{"compound": "monoclinic Hg1 N2", "space_group": "C2/m", "method": "PBEsol+U", "volume per atom [Å^3/atom]": 25}
{"compound": "alpha-strontium monoaluminate", "experiment": "formation enthalpy = -2340.5 kJ/mol (298 K)", "method": "DFT-PBEsol", "E_form [eV atom⁻¹]": -3.1}
{"compound": "tetragonal Cl2 H1 K1", "space_group": "I4/mcm", "method": "DFT-PBEsol", "volume per atom [Å^3/atom]": 23}
{"compound": "monoclinic Al1 In1 Te3", "space_group": "P2₁/m", "method": "DD-RSH-CAM", "calculated minimum direct energy gap [eV]": 1.486}